| Crystal | Space group | Method | Result |
|---|---|---|---|
| rhombohedral InPF6 | R-3m, rhombohedral | r²SCAN | electrons per atom (filled shells, F 2p) 5.5; band centre from the valence band top (filled shells, F 2p) -4.36 eV |
| cubic Y7Sc | Fm-3m, cubic | r²SCAN | electrons per atom (filled shells, Y 4d) 2.1; band centre from the Fermi level (filled shells, Y 4d) -0.99 eV; electrons per atom (filled shells, Sc 3d) 1.6; band centre from the Fermi level (filled shells, Sc 3d) -0.78 eV |
| Co2GeO3 | P-1 | r2SCAN+U | electrons per atom (filled shells, Co 3d) 7.2; band centre from the valence band top (filled shells, Co 3d) -3.76 eV; electrons per atom (filled shells, Ge 4s) 1.3; band centre from the valence band top (filled shells, Ge 4s) -5.87 eV; electrons per atom (filled shells, Ge 4p) 1.4; band centre from the valence band top (filled shells, Ge 4p) -4.12 eV |
| orthorhombic LuY7O12 | I2_12_12_1, orthorhombic | r²SCAN | electrons per atom (filled shells, O 2p) 4.9; band centre from the valence band top (filled shells, O 2p) -1.51 eV |
| monoclinic Ba6Pt3Sb | P2_1/m, monoclinic | r²SCAN | electrons per atom (filled shells, Sb 5p) 4.8; band centre from the Fermi level (filled shells, Sb 5p) -1.62 eV |
| tetragonal Ca2RhPt3Ge4 | P-4m2, tetragonal | r²SCAN | electrons per atom (filled shells, Ge 4p) 3.0; band centre from the Fermi level (filled shells, Ge 4p) -3.96 eV |
| rhombohedral Li3Pa3VSe8 | R-3m, rhombohedral | r²SCAN | electrons per atom (filled shells, Pa 6d) 2.4; electrons per atom (filled shells, Pa 5f) 1.9; band centre from the Fermi level (filled shells, Pa 5f) -1.04 eV; electrons per atom (filled shells, V 3d) 3.7; band centre from the Fermi level (filled shells, V 3d) -1.61 eV; electrons per atom (filled shells, Se 4p) 4.6 |
| orthorhombic Ba6Au5 | Immm, orthorhombic | r²SCAN | electrons per atom (filled shells, Ba 5p) 6.0; band centre from the Fermi level (filled shells, Ba 5p) -14.44 eV; electrons per atom (filled shells, Au 5d) 9.8; band centre from the Fermi level (filled shells, Au 5d) -4.62 eV |